Calculated properties

TASK predicts that a Si vacancy near the SiO2/relaxed Si0.5Ge0.5(001) interface (3.3 Å deep in Si0.5Ge0.5 from interface 2, site coordinated by 2 Ge and 2 Si) (remark: one site in one model; shallow levels aren't counted; a nearby site is lower; a lower state of another sort isn't counted; includes a wider rearrangement of the stack) has a lowest-energy charge state with the Fermi level at the Si0.5Ge0.5 valence band edge of 0.00 e and a stable charge state at the CBM of Si0.5Ge0.5 of -2 e.